Simulation summary

Q: What does DD-r2SCAN give for the ($\mathrm{V_{Ga}}$ + $\mathrm{V_{N}}$) complex in wurtzite gallium(III) nitride (total magnetic moment 1 μB for q = -1 and 0 μB for q = -2)?
A: The configuration coordinate displacement ΔQ for the -1/-2 transition is 1.71 amu^½ Å and the maximum displacement of any atom between the q = -1 and q = -2 geometries is 0.11 Å.

Task: estimate the PBEsol ΔSCF on r2SCAN+rVV10 geometries result for a surface Mo atom (bonded to 2 O and 10 Mo, and to O of the adsorbate; 1.1 Å below the adsorbate-free surface's top heavy atom) beside the adsorbed product of the step MeOH → OMe* + H* (MeOH dissociates at a bond to H) on Mo(110), with half a layer of O in threefold hollows (2×1) (coverage 0.89 per nm²) (remark: the product may have lower forms).
Answer: Mo 3d5/2 core-electron binding energy (CEBE) from E$_F$ on a scale anchored to one measured line 228.36 eV and Mo 3d5/2 BE shift from the substrate signal 0.46 eV

Q: What does PBEsol ΔSCF on r2SCAN+rVV10 geometries give for a surface O atom (bonded to 2 Al, and to Mg of the adsorbate; level with the adsorbate-free surface's top heavy atom) beside the adsorbed product of the step O-H* + MgCp2 → O-Mg(C5H5)* + CpH on hydroxylated α-Al2O3(0001), with 15.3 bridging OH per nm² (coverage 0.73 per nm²) (remark: its lab check passed, but had no case like this; the product may have lower forms)?
A: The BE(O 1s) relative to E$_{vac}$ of the surface prior to adsorption (single-line experimental calibration) is 533.19 eV and the O 1s BE shift from the substrate signal is -1.15 eV.

Q: What does r2SCAN+rVV10//rev-vdW-DF2 give for the elementary step SiCl$_3$I* → SiCl$_2$I* + Cl* at the Ni/Si-terminated (111) surface of NiSi (remark: not checked against measurements)?
A: The ΔE of reaction with adsorbates at infinite separation is -1.77 eV.

Task: estimate the DD-PBE0 on HSE06 geometries result for the ($\mathrm{C_{Si}}$ + $\mathrm{V_{Si}}$) complex in zinc-blende SiGe (an ordered alloy, charge +1, spin 1/2, about Cs symmetry, nucleus: Si with 4 Ge at 2.39 to 2.47 Å, 2.47 Å from the atom with the most spin, mean of 2 alike) (remark: sensitive to the k-mesh; the isotropic part lacks core polarization).
Answer: isotropic HFCC of ²⁹Si -13.5 MHz and anisotropic part b of the silicon-29 hyperfine interaction (where A∥ = a + 2b) -3.42 MHz

Task: estimate the binary-encounter-Bethe (BEB) theory on Hartree-Fock orbitals with an ωB97M-V threshold result for gaseous BMe2(NEt2) (name: (diethylamino)dimethylborane) (remark: not checked against measurements).
Answer: electron-impact total ionization cross section (TICS) at 70 eV 20.4 Å², electron-impact total ionization cross section (TICS) at 100 eV 19.9 Å², electron-impact total ionization cross section (TICS) at 200 eV 15.8 Å², electron-impact total ionization cross section (TICS) at 500 eV 9.24 Å² and electron-impact total ionization cross section (TICS) at 1000 eV 5.59 Å²

Task: estimate the r2SCAN+rVV10 result for CoCp(CO)2 adsorbed on Ru(0001), with a full layer of H in fcc hollows (adsorbed without dissociation, 0.99/nm²) (remark: not checked against measurements).
Answer: ΔE$_{ads}$ (negative means binding) -0.66 eV

Task: estimate the r2SCAN with HSE06 band edges + a hydrogenic model with r2SCAN's band mass result for a $\mathrm{Br_{O}}$ center in rock-salt magnesia (growth conditions chosen to minimise the dopant's formation energy, chemical potentials of -2.57 eV (Br) and -5.95 eV (O) referenced to the elements) (remark: not converged with the cell's size; not checked against measurements).
Answer: defect formation energy at the valence band maximum (q = 0) 6.89 eV

Q: What does HSE06 hybrid DFT give for O-deficient, Y-doped monoclinic HfO$_2$ (P21/c), 18.8% of cation sites holding Y and 4.69% of O sites empty for charge neutrality (cell and ions relaxed to zero stress, single Hf$_{26}$Y$_6$O$_{61}$ SQS cell) (remark: not checked against measurements)?
A: The short lattice constant of the pseudocubic cell is 5.198 Å, the intermediate axis length of the pseudocubic unit cell is 5.205 Å and the maximum pseudocubic lattice parameter is 5.338 Å.

Task: estimate the PBEsol + dilute-defect thermodynamics result for PdSi [Pnma] (0.2 at.% excess Pd) (remark: the same calculation in r2SCAN missed its lab check on diffusion in compounds).
Answer: c-axis effective activation energy for diffusion mediated by Si vacancies at 300 °C, E$_f$ + E$_m$ 1.40 eV, effective diffusion activation energy, interstitial Pd, c direction, 300 °C, including formation and migration contributions 2.82 eV and effective diffusion activation energy, interstitial Si, c direction, 300 °C, including formation and migration contributions 4.21 eV

Task: estimate the HSE06 hybrid DFT result for Mg-for-W substitution in a freestanding 2H-phase WS$_2$ monolayer (remark: the spin is unsure; such sites, shapes and spins missed their lab check).
Answer: total spin moment, charge state 0 2 Bohr magnetons

Task: estimate the r2SCAN+rVV10 result for Si(100)-(2×1), with one H on each dimer atom, after replacing 5.1 H per nm² by Cl (1.18 nm² cell) (remark: this method missed its lab check on level shifts).
Answer: vacuum-referenced valence-band maximum (VBM) of the slab -6.06 eV and conduction band minimum of the slab relative to vacuum -4.72 eV

Q: What does r2SCAN on HSE06 geometries give for a $\mathrm{Cu_{Ti}}$ center in anatase titania (charge 0, spin 3/2, about C2v symmetry, nucleus: O with 3 Ti at 1.92 to 2.00 Å, 3.83 Å from the atom with the most spin, mean of 4 alike) (remark: a lower, rearranged state exists)?
A: The quadrupolar coupling constant χ of oxygen-17 is -1.03 MHz and the net spin within the atom's Voronoi cell is 0.046 electrons.

Task: estimate the rev-vdW-DF2 result for CpH adsorbed on Pt(111) (remark: this method missed its lab check).
Answer: binding energy to the surface (negative if bound) -2.37 eV and ΔE$_f$ [CH$_4$(g)/H$_2$(g) reference] 3.63 eV

Task: estimate the HSE06 on r2SCAN geometries result for an O atom (of a hydroxyl; neighbours Ga at 1.90 Å (which has 4 O), Ga at 2.06 Å (5 O); H at 1.002 Å; 1.0 Å from the defect) at an O vacancy holding two H (charge +2; as one H on metal and a hydroxyl; the missing O was bonded to 1 Ga and 2 Zn; nearest metals Ga at 2.1 Å, Zn at 2.2 Å, Zn at 2.5 Å, Zn at 3.3 Å and Ga at 3.9 Å) in InGaZnO$_4$ (amorphous, low density, 5.53 g/cm³) (remark: such values missed their lab check; a learned potential made the glass; the sign means little, as η is near 1).
Answer: ¹⁷O quadrupolar coupling constant C_Q 5.01 MHz and η (EFG) 0.78

Task: estimate the r2SCAN+rVV10 result for a free-standing (001) film of 6 cation layers cut from polar orthorhombic (Pca21) Hf0.5Zr0.5O2 (polar axis c, Hf and Zr in alternate planes, in-plane lattice relaxed, with areas as cut, with 1 × (OH⁻ added on the positive face and H⁺ added on the negative face) per 26 Å² cell) (remark: not checked against measurements).
Answer: ⟨q$_{Bader}$⟩ of cations in cation layer 1 (numbered from the surface that P points to) 2.63 e, ⟨q$_{Bader}$⟩ of cations in cation layer 2 (numbered from the surface that P points to) 2.67 e, ⟨q$_{Bader}$⟩ of cations in cation layer 3 (numbered from the surface that P points to) 2.67 e, ⟨q$_{Bader}$⟩ of cations in cation layer 4 (numbered from the surface that P points to) 2.67 e, ⟨q$_{Bader}$⟩ of cations in cation layer 5 (numbered from the surface that P points to) 2.67 e and ⟨q$_{Bader}$⟩ of cations in cation layer 6 (numbered from the surface that P points to) 2.62 e

Q: What does ωB97X-D3(BJ) give for the gas-phase ligand exchange Ir(CH2CHCH2)(CO)3 + Al(CH3)3 → Ir(CH3)(CO)3 + Al(CH2CHCH2)(CH3)2?
A: The d(Ir–C) of the new bond in the first product is 2.14 Å, the MBO of the newly formed Ir–C bond in product 1 is 0.82, the Hirshfeld stockholder charge on the first product's iridium atom is -0.03 e, the newly formed Al–C bond distance in product 2 is 2.00 Å, the BO_Mayer(Al–C) of the new bond in product 2 is 1.48 and the Hirshfeld charge of the aluminum atom in the second product is 0.49 e.

Task: estimate the DD-PBE0 result for the nitrogen-on-oxygen substitutional defect in amorphous indium-gallium-zinc oxide (In:Ga:Zn molar ratio of 5:1:6) (oxygen position formerly bound to gallium (1.82 Å), zinc (1.85 Å) and indium (2.06 Å)) (remark: a learned potential made the glass; not checked against measurements, and a related check on crystals missed; a single hole may be bound too weakly; one site in one model).
Answer: effective correlation energy U -0.19 eV

Task: estimate the r2SCAN on r2SCAN+rVV10 geometries result for a C atom (in C4H14HfN3; bonded to 3 H and N; one of 4 alike) of the adsorbed product of the step O-Hf(C5H5)(NMe2)2* + NH3 → O-Hf(NH2)(NMe2)2* + CpH (earlier: HfCp(NMe2)3 binds at O-H and loses NMe2 as HNMe2) on α-cristobalite SiO$_2$(101) with 4.9 Q³ silanols/nm² (at a coverage of 0.61/nm²) (remark: the product may have lower forms).
Answer: C Bader charge (ground state) 0.37 e, Bader charge of C with the core hole (hole charge included) -0.73 e, extra electrons in the adsorbate's Bader volumes with the core hole relative to the ground state (overestimate of charge transfer) 0.09 and initial-state ΔBE(C 1s) range across like atoms (max − min) 0.26 eV

Q: What does RPBE ΔSCF on r2SCAN+rVV10 geometries give for a C atom (bonded to O and Co; one of 6 alike) of intact adsorbed dicobalt hexacarbonyl tert-butylacetylene on Ir(111), with a quarter layer of O in fcc hollows (2×2) (coverage 0.98 per nm²) (remark: not checked against measurements; at best metastable, as a reacted form is lower)?
A: The core-level C 1s binding-energy shift (relative to C bonded to O and Co in gaseous CCTBA, after adding the adsorbate-free surface's work function) is -1.27 eV.

Task: estimate the HSE06 on r2SCAN geometries result for cubic aluminum arsenide [F-43m, no. 216] ([111] tensile deformation with full transverse and shear relaxation) (remark: the same calculation in r2SCAN missed its lab check).
Answer: ideal tensile strength estimated at the r2SCAN peak strain 15.1 GPa

Task: estimate the r2SCAN+rVV10 result for a free-standing ZrO$_2$ slab (parent phase: polar orthorhombic Pca21, orientation: (011), cation layers: 8) (polar axis: c, adsorbed HCl: 1 per face, cell area: 38 Å²) (remark: not checked against measurements; it may have no barrier to the lower form; only metastable).
Answer: mean bond length of Cl bound to 1 cation (at the polarization's positive face) 2.44 Å, mean Bader charge of Cl bound to 1 cation (at the polarization's positive face) -0.69 e, mean cation–O bond length for 3-coordinate O on the positively polarized surface 2.11 Å, average net atomic charge (Bader) of oxygen with 3 cation neighbors at the polarization's positive face -1.30 e, average M–(μ_2-OH) bond length at the P+ surface 2.21 Å and Bader charge averaged over OH species bonded to 2 cations at the surface with positive bound charge -0.72 e

Task: estimate the PBEsol on HSE06 geometries result for the ($\mathrm{N_{C}}$ + $\mathrm{V_{Si}}$) complex in zinc-blende silicon carbide (3C polytype, q = 0, S = 3/2, near-C3v symmetry) (remark: a state with opposed spins is lower; not HSE06's ground state).
Answer: combined contribution of all carbon atoms to the net spin magnetisation 2.69 electrons, combined contribution of all nitrogen atoms to the net spin magnetisation 0.09 electrons and combined contribution of all silicon atoms to the net spin magnetisation 0.22 electrons

Task: estimate the B2GP-PLYP-D3(BJ)//ωB97X-D3(BJ) result for the gas-phase ion-pair formation e⁻ + SiCl(OSiH3) → Si(OSiH3)⁺ + Cl⁻ + e⁻ (remark: not checked against measurements).
Answer: 0 K thermochemical threshold energy 7.27 eV